Computed values

At the r²SCAN with HSE06 band edges level, Oᵢ in perovskite YGaO₃ [Pnma] shows a (2+/+) defect level above the top of the valence band of 0.46 eV, a (2+/+) defect level below the bottom of the conduction band of 5.36 eV, a (+/0) defect level above the top of the valence band of 1.19 eV, a (+/0) defect level below the bottom of the conduction band of 4.63 eV, a (0/2-) defect level above the top of the valence band of 3.49 eV and a (0/2-) defect level below the bottom of the conduction band of 2.32 eV.
At the r²SCAN with HSE06 band edges level, N_{Ge} in Al₆Ge₅ [R3̄c] (crystallographic site 12c, frac. coords. [0, 0, 0.14]) (remark: further charges may be stable) shows a (+/0) defect level above the top of the valence band of 0.44 eV, a (+/0) defect level below the bottom of the conduction band of 0.39 eV, a (0/2-) defect level above the top of the valence band of 0.53 eV, a (0/2-) defect level below the bottom of the conduction band of 0.30 eV, a (2-/3-) defect level above the top of the valence band of 0.66 eV and a (2-/3-) defect level below the bottom of the conduction band of 0.16 eV.
At the DD-RSH-CAM level, Zr_{Sm} in CsSm(CO₃)₂ [C2/c] (remark: 4f levels left out) shows a (+/0) defect level above the top of the valence band of 6.01 eV and a (+/0) defect level below the bottom of the conduction band of 2.78 eV.
According to hybrid DFT (HSE06), Al_{Zn} in Zn₂Si₂As₃P [C2] has a (+/0) defect level above the top of the valence band of 1.76 eV and a (+/0) defect level below the bottom of the conduction band of 0.03 eV.
According to DD-RSH-CAM, Hᵢ in ZnC₂O₄ [P2₁/c] has a (+/-) defect level above the top of the valence band of 4.94 eV and a (+/-) defect level below the bottom of the conduction band of 2.85 eV.
At the hybrid DFT (HSE06) level, V_{Al} in MgAl₂Se₄ [R3̄m] (remark: further charges may be stable) shows a (+/-) defect level above the top of the valence band of 0.69 eV, a (+/-) defect level below the bottom of the conduction band of 1.39 eV, a (-/3-) defect level above the top of the valence band of 1.24 eV and a (-/3-) defect level below the bottom of the conduction band of 0.84 eV.
According to r²SCAN with HSE06 band edges, V_{Si} in CaAl₂SiO₆ [Cc] (remark: further charges may be stable) has a (2+/+) defect level above the top of the valence band of 0.59 eV, a (2+/+) defect level below the bottom of the conduction band of 6.05 eV, a (+/0) defect level above the top of the valence band of 1.78 eV, a (+/0) defect level below the bottom of the conduction band of 4.86 eV, a (0/-) defect level above the top of the valence band of 2.24 eV and a (0/-) defect level below the bottom of the conduction band of 4.40 eV.
According to hybrid DFT (HSE06), La on Ca's site in BaCa5Te6 [C2/m] (site 4g at 0 0.33 0) (remark: further charges may be stable) has a (+/0) defect level above the top of the valence band of 2.20 eV and a (+/0) defect level below the bottom of the conduction band of 0.06 eV.